DFT results

r2SCAN+rVV10 gives Al-doped wurtzite Ga0.75Sc0.25N with Al on 25% of cation sites (0 GPa, one Ga24Sc12Al12N48 quasirandom supercell, spatially uniform +P to −P switching through P6_3/mmc) (remark: this method missed its lab check; real films switch at far lower fields) an intrinsic coercive field from max. dE/dP along the path, forward switching of 23.9 MV/cm and a theoretical intrinsic coercivity from the steepest slope of the polarization-reversal path, backward of 23.7 MV/cm.

TASK on r2SCAN geometries predicts that SiGe (F-43m) at a substitutional B doping level of 8.7×10²⁰ cm⁻³ (Ge-site dopant fraction x = 3.7%) (ordered alloy, neutral dopants in a periodic supercell, undoped r2SCAN lattice parameters, without SOC) (remark: not checked against measurements) has a ratio of free-hole concentration to dopant concentration of 1.

PBE0-D3(BJ) gives the gas-phase reaction ReO3Me → ReO2Me + O a Re-O bond length to the leaving ligand in the reactant of 1.690 Å, a total Mayer-Wiberg bond order to the leaving ligand of 1.61, a relaxed force constant of the bond that breaks of 923 N/m, a q_Bader(LG), reactant (LG = leaving group) of -0.83 e and an unrelaxed electronic dissociation energy of 687 kJ/mol.

r2SCAN on r2SCAN+rVV10 geometries predicts that a C atom (in C4H12N2Sn; bonded to 3 H and N; one of 4 alike) of reacted Sn(NMe2)4 (split into C4H12Cl2N2Sn (with Cl2 from the slab, with no bond to the surface) and 2 × C2H6N (on Si)) on Si(100)-(2×1), with one Cl on each dimer atom (coverage 0.85 per nm²) (remark: other products may be lower) has a ground-state Bader charge of C of 0.36 e, a Bader charge of C with the core hole (hole charge included) of -0.77 e, an extra electrons in the adsorbate's Bader volumes with the core hole relative to the ground state (overestimate of charge transfer) of 0.21 and a range of initial-state C 1s core-level shifts among like atoms (max − min) of 0.30 eV.

r²SCAN gives O-site N in amorphous In-Zn mixed oxide ([In]:[Zn] = 1:5) (O site, originally CN = 4 with r(O–Zn) = 1.98, 2.01 Å and r(O–In) = 2.16, 2.23 Å, EC − EF = 0, w.r.t. ½N2 and ½O2) (remark: a learned potential made the glass; not checked against measurements, and a related check on crystals missed; one site in one model) a formation energy at charge +1 of 5.35 eV and a formation energy at charge -1 of 4.22 eV.

r²SCAN gives an O atom (bonded to 3 In; 3.00 Å from the defect) at an O vacancy (charge +2; the missing O was bonded to 2 In, 1 Ga and 1 Zn; nearest metals In at 2.1 Å, Zn at 2.4 Å, Ga at 2.4 Å, In at 2.7 Å and In at 3.5 Å) in non-crystalline In–Ga–Zn oxide with [In]:[Ga]:[Zn] = 2:1:1 (remark: not checked against measurements; a learned potential made the glass; the structure isn't a minimum in HSE06; without the cell's charged background, about 0.2 eV higher per unit of positive charge; with the core hole its sign may differ) an initial-state O 1s core-level binding energy shift relative to the O average in the defect-free film of -0.33 eV and an O 1s binding energy shift in the initial-state approximation, relative to the same atom without the defect of 0.10 eV.

LDA predicts that Pca2₁ ZrO2 with 6.25% Gd on cation sites, compensated by vacancies on 1.56% of O sites ((001) film, -1% biaxial strain, one Zr30Gd2O63 SQS) (remark: not checked against measurements) has an a lattice parameter of 5.164 Å, a b-axis lattice parameter of 4.992 Å and a c-axis length of 5.110 Å.

LDA + Landauer transport predicts that the D022 Al3Ti(112) / 7.3 O atoms per nm² / D022 Al3Ti(112) junction (stack order bottom → top, close-packed atomic rows parallel, both electrodes aligned) (remark: the same calculation in r2SCAN missed its lab check on sharp joins of pure metals; an idealized interface; its magnetic state is unsure; a lower structure may exist) has a specific resistance of 1.74 fΩ m², a mean electron reflection probability of 47.2 % and a Landauer conductance per unit area of 0.2706 ×10¹⁵ S/m².

r2SCAN+rVV10//rev-vdW-DF2 predicts that the splitting of adsorbed SiBr2I into adsorbed SiBr2 and one iodine adatom on the silicon-terminated (210) face of TiSi (axis lengths b < c < a) (remark: the same calculation in rev-vdW-DF2 missed its lab check; no saddle, as the path falls straight to the products) has an energy barrier of the proposed pathway from the adsorbed reactant of 0.06 eV.

RPBE//r2SCAN+rVV10 gives the reaction C6H4N3* + H2 → benzotriazole + H* at a full inhibitor layer of benzotriazole (bound by benzotriazole → C6H4N3* + ½ H2; 4.7 per nm²) on clean (111) surface of copper (simulation cell cross-section 1.48 nm²) (remark: r2SCAN+rVV10 missed its lab check on layers' densities and losses; other bonds change too) a ΔE_rxn (separated reactants → separated products) of -1.75 eV and a desorption energy E_des of the gas-phase product of -1.39 eV.

ωB97M-V//ωB97X-D3(BJ) predicts that F loss from BFBr2⁺ to give BBr2⁺ in the gas phase (remark: not checked against measurements) has a dissociation energy at 0 K of 3.42 eV.

r²SCAN predicts that the germanium interstitial (Ge_i) in 3C-SiC in F-43m (at the energy minimum of the migration path) (remark: a rival form or path lies close; not checked against measurements) has a P_min (q = 0), lowest principal value of the elastic dipole tensor Pij (P > 0 for expansion) of 17.9 eV, an intermediate eigenvalue of the elastic dipole tensor in charge state 0 (positive for lattice expansion) of 35.8 eV and a largest principal value of the elastic dipole tensor in charge state 0 (positive for lattice expansion) of 49.0 eV.

rev-vdW-DF2 predicts that an ordered monolayer of the carboxylic acid C12H24O2 (R-COOH → RCOO* + ½ H2, R = undecyl) on pristine (110) facet of Mo (2-molecule cell, 4.09 molecules/nm²) (remark: this kind of calculation missed its lab check; a carboxylate has bent over, and binds through its carbon too) has a molecular layer thickness, taken as the vertical distance from the uncoated surface's top atom to the layer's top atom, H not counted of 12.0 Å.

B3LYP-D4/C-PCM with no outer waters gives aqueous [Co(C3H5O3)(H2O)5]⁺ (octahedral, quartet, ligand bound by 1 carboxyl O, protonated at alcohol O; ligand, in any protonation state: L-lactate) a bond distance d(O–H) for the H with the most positive atomic charge of 0.971 Å, a zero-point energy (ZPE) of 541.1 kJ/mol and a number of atoms directly bonded to the cobalt atom of 6.

r2SCAN ΔSCF predicts that a Zn atom (with a share of the trapped electrons; neighbours O at 2.01, 2.05 and 2.05 Å; nearest metal Zn at 2.45 Å; 4.82 Å from the defect) at interstitial H (charge -1; as a hydroxyl; nearest metals Zn at 2.3 Å, Zn at 2.5 Å, Zn at 2.6 Å, In at 2.7 Å and Zn at 3.0 Å) in amorphous In-Zn-O with In:Zn = 1:3 (remark: not checked against measurements; a learned potential made the glass; it may ionize in a larger cell; metals trap two of the electrons, and in HSE06 such forms are almost never as stable as charge +1; without the cell's charged background, about 0.2 eV higher per unit of positive charge) has a zinc 2p core-level binding energy minus its mean value in the film without defects of -0.48 eV.

r2SCAN+rVV10 with HSE06 band edges gives molybdenum substituting for cadmium (MoCd) in hexagonal CdS (μi = μi(pure element) for every species) (remark: not checked against measurements) a ΔHf (EF = E_VBM + Eg/2) of 1.77 eV and an energetically most favorable charge state, Fermi level halfway between VBM and CBM of 2 e.

RPBE + transition-state theory with r2SCAN vibrations gives interstitial aluminum (Al_i) in Ru2Al3 in I4/mmm (remark: the same calculation in r2SCAN missed its lab check on diffusion in compounds; a lower path may exist; uses lower magnetic states in which it wasn't relaxed) a lg D of the migrating defect in the [001] direction (c axis), D in cm² s⁻¹, 300 °C of -16.9.

optB88-vdW on rev-vdW-DF2 geometries predicts that an ordered monolayer of the thiol C12H26S (R-SH → RS* + ½ H2, R = dodecyl) on pristine (110) facet of Ta (2-molecule cell, 5.21 molecules/nm²) (remark: not checked against measurements) has a ΔE_rxn per molecule (vs uncoated surface + gas, negative if favourable) of -3.86 eV.

ωB97M-V//ωB97X-D3(BJ) predicts that gaseous Cu(NMe2)2 (name: bis(dimethylamido)copper) (remark: not checked against measurements; the double hybrid and the other functionals disagree; a ground state's spin is unsure; spin-contaminated) has an IE_ad of 6.39 eV.

B3LYP-D4/C-PCM with no outer waters gives aqueous [TaF3(OH)2(H2O)] (octahedral, singlet) a bond distance d(O–H) for the H with the most positive atomic charge of 0.973 Å, a zero-point energy (ZPE) of 146.2 kJ/mol and a number of atoms directly bonded to the tantalum atom of 6.

r2SCAN+rVV10 with PBEsol's Born charges and ε∞ gives an anatase TiO2/SnO2 (001) superlattice (3 and 1 cation planes in turn, stress-free, space group P-4m2, the ideal anatase cell's axes a ≤ b, single domain at 0 K and fixed strain) (remark: this method missed its lab check) a cross-plane relative permittivity εr between applied fields of ±1 MV/cm of 18.2, a polarization change ΔP⊥ under 1 MV/cm applied normal to the layers of 1.53 μC/cm² and a stored energy density U at 1 MV/cm along the stacking direction of 0.76 J/cm³.

r2SCAN-D4/SMD//B3LYP-D4 predicts that the reaction of the SiO2 model cluster Si(OH)3-OSiH3 with HF2⁻ and NH4⁺ in water that breaks the Si–O bond (3 extra explicit H2O, [preassociated etchant] = 1 M, associative mechanism) (remark: this method missed its lab check) has a Gibbs free energy barrier at 25 °C (largest rise from the reactants or any preceding minimum) of 42.8 kJ/mol and a log10(k_Eyring/s⁻¹) per bond at 25 °C with 1 mol/L pre-associated etchant of 5.3.

r²SCAN predicts that Na at an Ru site in a-Ru37Ta37N26 (sample mean, one value per site) (remark: not checked against measurements; a learned potential made the glass; only 2 sites gave a value) has an energy of substitution with Na and Ru chemical potentials taken from the bulk elements of 2.08 eV.

r2SCAN-D4//ωB97X-D3(BJ) predicts that the gas-phase dissociative electron attachment e⁻ + B(CH2SiMe3)Cl2 → B(CH2SiMe3)Cl + Cl⁻ (remark: not checked against measurements) has a minimum energy thermochemically required for the reaction at 0 K of 1.51 eV.

transition-state theory on RPBE with r2SCAN+rVV10's prefactor gives an isolated Ru adatom on a monolayer of Ag grown pseudomorphically on Ru(0001) (remark: not checked against measurements; the search for paths was incomplete; a saddle lies slightly off the traced path; the added element's arrangement is assumed; only a scale, as the barrier is under 3 kT) a surface-diffusion hop rate per path, lowest-barrier direction, 25 °C of 1.1e+11 s⁻¹, a surface-diffusion hop rate per path, lowest-barrier direction, 100 °C of 1.8e+11 s⁻¹, a surface-diffusion hop rate per path, lowest-barrier direction, 250 °C of 3.4e+11 s⁻¹ and a surface-diffusion hop rate per path, lowest-barrier direction, 400 °C of 4.7e+11 s⁻¹.

RPA@PBEsol//r2SCAN+rVV10 predicts that the reaction HCl(g) → HCl(surface, split or whole) on OH-terminated a-HfO2 (6.7 OH/nm² before exposure) after taking up 1.7 HCl/nm² (1.20 nm^2 surface supercell) (remark: not checked against measurements; one patch of a glass that a learned potential made) has an integral reaction energy at this coverage, averaged from zero coverage of -1.36 eV.

PBEsol predicts that a single Ti adatom on Ag(111) (remark: the same calculation in r2SCAN+rVV10 missed its lab check on barriers) has a minimum activation energy for surface diffusion by hopping of 0.027 eV.

r2SCAN+rVV10 gives the reaction Si2H6(g) → SiH3* + SiH3* (dissociative adsorption) at the two atoms of one dimer (bare Si and bare Si) on otherwise H-covered Si(001)-2×1, with one Ge atom just under the site (2.36 nm² cell) a ΔZPE‡ (transition state minus adsorbed state) of 0.00 eV, a ZPE correction to the transition state energy, referenced to the separated reactants of 0.03 eV, a change in zero-point energy on adsorption, before reaction of 0.03 eV and a difference in zero-point energy between the product and the separated reactants (product minus reactants) of 0.04 eV.

RPBE//r2SCAN+rVV10 predicts that the reaction O(surface) + Cl2(g) → 2 Cl(surface) + 1/2 O2(g) on (111)-oriented bixbyite In2O3 with 5.1 oxygen atoms per nm² of its clean surface exchanged for chlorine at 2 Cl per O (1.78 nm^2 surface supercell) (remark: not checked against measurements; a rebuilt layer, which a real surface needn't reach) has an integral reaction energy at this coverage, averaged from zero coverage of -0.55 eV.

HSE06-D3(BJ)//r2SCAN+rVV10 gives the reaction O-H* + Ru(EtCp)2 → O-Ru(EtCp)* + EtCpH (Ru(EtCp)2 = bis(ethylcyclopentadienyl)ruthenium) at a full inhibitor layer of 3-hexyne (bound by hexyne + H* → C6H11*; 2.7 per nm²) on amorphous TiO2 with 4.1 OH per nm² (1.46 nm² cell) (remark: not checked against measurements; an unconfirmed saddle; one patch of a glass that a learned potential made) a transition-state energy relative to the separated reactants of 2.90 eV, a surface reaction barrier starting from the adsorbed state of 3.60 eV and a transition-state energy difference between the inhibited and uninhibited surfaces (inhibited − uninhibited, each at its best site) of 2.56 eV.

HSE06 predicts that a-InGaZnO (In:Ga:Zn = 2:2:1) with one O atom replaced by F (Fermi level at the conduction-band minimum, relative to ½F2 and ½O2) (remark: a learned potential made the glass; not checked against measurements; some sites trap no further electrons) has a σ(E_f) over sites, q = +1 of 0.26 eV.

r2SCAN on r2SCAN+rVV10 geometries gives a C atom (in C5MoO5; bonded to O and Mo; one of 3 alike) of reacted Mo(CO)6 (split into C5MoO5 (on W) and CO (on W)) on pristine tungsten (110) substrate (surface concentration Γ = 0.88 nm⁻²) (remark: other products may be lower) a ground-state Bader charge of C of 0.87 e, a Bader charge of C with the core hole (hole charge included) of 0.22 e, an extra electrons in the adsorbate's Bader volumes with the core hole relative to the ground state (overestimate of charge transfer) of 0.98 and a range of initial-state C 1s core-level shifts among like atoms (max − min) of 0.09 eV.